DFT results

* monoclinic ZrO₂, complex of a substitutional lanthanum impurity at the zirconium site and a substitutional chlorine impurity at the oxygen site (La_Zr–Cl_O), in its lowest form at each charge: HSE06 (remark: not checked against measurements) relaxation volume ΔV_rel of the 0 charge state 16.2 Å3, biaxial strain coefficient of the formation energy, (001) plane, tensile strain positive, charge state q = 0 -465 meV/%, formation energy change per unit tensile strain under [100] uniaxial stress, defect charge 0 -75 meV/%
* beta-Si₃N₄, complex of a substitutional magnesium impurity at the silicon site and a substitutional hafnium impurity at the silicon site (Mg_Si–Hf_Si), in its lowest form at each charge: HSE06 (remark: not checked against measurements) relaxation volume (charge state -1, electron reservoir at the VBM) 19.7 Å3, relaxation volume ΔV_rel of the -1 charge state, Fermi energy at the conduction band edge 17.5 Å3